{"compound": "PdPt2Co", "space_group": "P4/mmm", "method": "r2SCAN+rVV10", "magnetization M [Bohr magnetons per atom]": 0.77}
{"compound": "Co4N", "space_group": "Pm-3m", "method": "TASK", "magnetization M [Bohr magnetons per atom]": 1.40}